Computed values

Compound, System, Theory, Remark, Standard deviation of the (-1/-2) charge transition level above the VBM across sites [eV], Standard deviation of the (-2/-3) charge transition level above the VBM across sites [eV]
Zr33.33O66.67 glass, Co_{Zr}, HSE06, this method failed its lab check; a learned potential made the glass, 0.18, 0.30